Calculations on Al3GaSb4 (P-43m, No. 215) with PBE0 (remark: doubtful: it includes the strain energy of another functional's geometry) yield an energy of mixing from GaSb and AlSb in the F-43m structure of 1.246 meV/atom.
With rSCAN, we obtain for AlGaSb2 (P-4m2, No. 115) (remark: doubtful: it includes the strain energy of another functional's geometry) an energy of mixing from GaSb and AlSb in the F-43m structure of 2.976 meV/atom.
With revPBE, we obtain for AlGa3Sb4 (P-43m) an energy of mixing from GaSb and AlSb in the F-43m structure of 2.777 meV/atom.